- Hf0.5Zr0.5O2 with the antipolar Pbca structure, Hf16Zr16O64 SQS supercell, one configuration, matched to the polar phase's (001) plane at -2% biaxial strain, own lowest-energy orientation: r2SCAN+rVV10 volume per cation site 33.32 Å³, mean in-plane stress (positive if tensile) 0.6 GPa
- polar orthorhombic Hf0.5Zr0.5O2 (space group 29) with cation-site La at 6.25% and compensating O vacancies on 1.56% of the O sublattice, Hf15Zr15La2O63 SQS supercell, one configuration, matched to the polar phase's (111) plane at -3% biaxial strain, own lowest-energy orientation: r2SCAN+rVV10 volume per cation site 33.25 Å³, mean in-plane stress (positive if tensile) -11.5 GPa
- layered hexagonal (held flat) AlN with Nd on 33.3% of the cation sites, stress-free, one quasi-random Al32Nd16N48 cell: r2SCAN+rVV10 volume per cation site 26.60 Å³, c/a ratio 1.368
- P42/nmc ZrO2 containing 3.12 cation% Ga, 3.12 cation% Sc and compensating vacancies on 1.56% of O sites, zero pressure, one Zr30GaScO63 SQS: r2SCAN+rVV10 volume per cation site 33.34 Å³
- wurtzite GaN with compensating vacancies on 2.08% of the cation sites and compensating vacancies on 2.08% of the N sites, stress-free, Ga47N47 cell, lowest unconstrained path found for polarization reversal in 48 formula units: r2SCAN+rVV10 volume per cation site (at the transition state) 23.34 Å³, c/a ratio (at the transition state) 1.647, theoretical band gap (at the transition state) 1.08 eV
- polar orthorhombic (Pca21) HfO2 with Ba on 6.25% of the cation sites and compensating vacancies on 3.12% of the O sites, stress-free, one quasi-random Hf30Ba2O62 cell, uniform polarization reversal with oxygen crossing the cation planes, through Pbcm: r2SCAN+rVV10 volume per cation site (at the transition state) 33.27 Å³, theoretical band gap (at the transition state) 4.08 eV
- Al-doped antipolar orthorhombic Pbca HfO2 with 6.25% Al on the cation sites and 1.56% charge-compensating O vacancies on the O sites, Hf30Al2O63 SQS supercell, one configuration, matched to the polar phase's (001) plane at +1% biaxial strain, own lowest-energy orientation: r2SCAN+rVV10 volume per cation site 32.86 Å³, mean in-plane stress (positive if tensile) 4.4 GPa
- polar orthorhombic (Pca21) HfO2 with Sb on 18.8% of the cation sites and compensating vacancies on 4.69% of the O sites, stress-free, one quasi-random Hf26Sb6O61 cell: r2SCAN+rVV10 volume per cation site 34.32 Å³, mean polar displacement of the anions from their fluorite sites 0.237 Å
- Al0.83Sc0.17N (wurtzite), In content 4.17% of cation sites, zero stress, one Al38Sc8In2N48 SQS supercell, coherent switching path through the planar layered-hexagonal structure: r2SCAN+rVV10 volume per cation site (at the transition state) 21.13 Å³, c/a ratio (at the transition state) 1.283, theoretical band gap (at the transition state) 2.66 eV
- polar orthorhombic Hf0.5Zr0.5O2 (space group 29) with cation-site Mg at 6.25% and compensating O vacancies on 3.12% of the O sublattice, zero pressure, one Hf15Zr15Mg2O62 SQS: r2SCAN+rVV10 volume per cation site 33.43 Å³, mean polar displacement of the anions from their fluorite sites 0.243 Å
- polar orthorhombic ZrO2 (space group 29) with cation-site Mn at 3.12% and compensating O vacancies on 1.56% of the O sublattice, stress-free, single Zr31MnO63 special quasirandom structure, lowest-barrier path found without constraints for polarization reversal in 32 formula units: r2SCAN+rVV10 volume per cation site (at the transition state) 33.87 Å³, theoretical band gap (at the transition state) 2.49 eV
- layered hexagonal (held flat) AlN with Ca on 25% of the cation sites and Si on 25% of the cation sites, stress-free, one quasi-random Al24Ca12Si12N48 cell: r2SCAN+rVV10 volume per cation site 22.39 Å³, c/a ratio 1.306
- P42/nmc ZrO2 containing 6.25 cation% Gd, 6.25 cation% Sc and compensating vacancies on 3.12% of O sites, zero pressure, one Zr28Gd2Sc2O62 SQS: r2SCAN+rVV10 volume per cation site 33.65 Å³
- layered hexagonal (held flat) AlN with Zn on 12.5% of the cation sites and Mo on 4.17% of the cation sites, stress-free, one quasi-random Al40Zn6Mo2N48 cell: r2SCAN+rVV10 volume per cation site 20.15 Å³, c/a ratio 1.285
- zinc- and silicon-codoped wurtzite AlN, with 8.33% and 8.33% of cation sites occupied, respectively, film orientation (0001), biaxial strain +1%, one Al40Zn4Si4N48 SQS, switching path: uniform, via layered hexagonal: r2SCAN+rVV10 volume per cation site (at the transition state) 18.70 Å³, c/a ratio (at the transition state) 1.406, theoretical band gap (at the transition state) 3.73 eV
- Pca2₁ HfO2:N (3.12% anion-site substitution, 1.56% of O sites vacant for charge compensation), (111) epilayer, biaxial strain ε∥ = -2%, cell contents Hf32O61N2: r2SCAN+rVV10 volume per cation site 32.51 Å³, mean polar displacement of the anions from their fluorite sites 0.282 Å, mean in-plane stress (positive if tensile) -8.2 GPa
- polar orthorhombic (Pca21) Hf0.5Zr0.5O2 with Be on 3.12% of the cation sites and compensating vacancies on 1.56% of the O sites, stress-free, one quasi-random Zr16Hf15BeO63 cell, uniform polarization reversal through the tetragonal structure: r2SCAN+rVV10 volume per cation site (at the transition state) 33.57 Å³, theoretical band gap (at the transition state) 4.23 eV
- polar orthorhombic (Pca21) Hf0.5Zr0.5O2 with Ga on 18.8% of the cation sites and compensating vacancies on 4.69% of the O sites, stress-free, one quasi-random Hf13Zr13Ga6O61 cell, uniform polarization reversal with oxygen crossing the cation planes, through Pbcm: r2SCAN+rVV10 volume per cation site (at the transition state) 31.96 Å³, theoretical band gap (at the transition state) 3.67 eV
- monoclinic (P21/c) ZrO2 with Ti on 6.25% of the cation sites, clamped to the polar phase's (111) plane at -1% biaxial strain, in its own lowest orientation, one quasi-random Zr30Ti2O64 cell: r2SCAN+rVV10 (remark: the monoclinic phase is strongly distorted) volume per cation site 34.93 Å³, mean in-plane stress (positive if tensile) 0.0 GPa
- Pca2₁ ZrO2 with Al on 6.25% and Ta on 6.25% of the cation sites, stress-free, single Zr28Al2Ta2O64 special quasirandom structure, lowest-barrier path found without constraints for polarization reversal in 32 formula units: r2SCAN+rVV10 (remark: the saddle is unconfirmed) volume per cation site (at the transition state) 33.73 Å³, theoretical band gap (at the transition state) 4.31 eV
- polar orthorhombic ZrO2 (space group 29) with cation-site Y at 6.25% and compensating O vacancies on 1.56% of the O sublattice, (001) film, εxx = εyy = -2%, single SQS cell (Zr30Y2O63): r2SCAN+rVV10 volume per cation site 33.35 Å³, mean polar displacement of the anions from their fluorite sites 0.282 Å, mean in-plane stress (positive if tensile) -9.4 GPa
- tetragonal (P42/nmc) HfO2 with Al on 6.25% of the cation sites and compensating vacancies on 1.56% of the O sites, stress-free, one quasi-random Hf30Al2O63 cell: r2SCAN+rVV10 (remark: the tetragonal cell is distorted, and is tetragonal only on average) volume per cation site 32.91 Å³
- zb-Zn0.67Mg0.33O:Y with Y on 4.17% of cation sites and compensating cation vacancies on 2.08%, zero pressure, one Zn29Mg16Y2O48 SQS: r2SCAN+rVV10 volume per cation site 23.70 Å³
- ZnO (wurtzite), Mg content 66.7% of cation sites, film orientation (0001), biaxial strain 0%, one Mg32Zn16O48 SQS, switching path: uniform, via layered hexagonal: r2SCAN+rVV10 volume per cation site (at the transition state) 20.63 Å³, c/a ratio (at the transition state) 1.378, theoretical band gap (at the transition state) 3.11 eV